Computed values

Within DFT-PBEsol, Au₃Sn₂Ge₂ (C2/m) (remark: doubtful: it relaxed to a cell whose proportions differ from the given one's by over 8%) is found to have a calculated energy band gap of 0.0 eV.
Ta₃V₃Nb (R-3) was studied in DFT-r2SCAN, where its V/N equals 16 Å3/atom.
A neutral Ir vacancy in Fe₃Ir (Fm-3m) (32 atoms per supercell) was studied in mBEEF, where its DOS within ~0.4 eV of E_F equals 0.664 states/eV per atom, its degree of spin polarisation around E_F equals -28.97 %, its total magnetization of the cell equals 74.77 μB and its largest local magnetic moment (spin contribution) equals 3.093 μB.
Ga substituting for Si (6-fold site) in Hf2Ni12Si7 (P-3) (1 in 14) was studied in DFT-r2SCAN, where its unit-cell edge length a equals 9.182 Å, its lattice parameter c equals 3.505 Å, its average distance from the dopant site to its 6 nearest neighbors equals 2.355 Å and its atomic volume change ΔΩ/Ω_0 equals 0.519 %.
Within DFT-PBEsol, WRu₂Ga(1 1 0) (P4/mmm) (slab thickness = 6.3 Å) is found to have a surface energy γ of 2.5 J/m².
Within vdW-DF-cx, a neutral Pb vacancy (site 5 of 5) in Pb₅CdSe₃Te₃ (Pmm2) (24-site supercell, all Δμ = 0 relative to the elemental phases) (remark: doubtful: it includes the strain energy of another functional's geometry) is found to have an E_form of 2.1 eV.
Within DFT-HSE06, a substitutional Cl impurity at the S site (site 1 of 4) in RbSbS₂ (P-1) (sublattice concentration 1/16) is found to have a unit-cell edge length a of 6.566 Å, a unit cell dimension b of 6.725 Å, a lattice parameter c of 12.22 Å, an average distance from the dopant site to its nearest neighbor of 3.221 Å and an atomic volume change ΔΩ/Ω_0 of 1.370 %.
Ti₄CoNi₃Si₄ (Pm) was studied in PET-OMat-S (machine-learned potential), where its V/N equals 13 Å3/atom.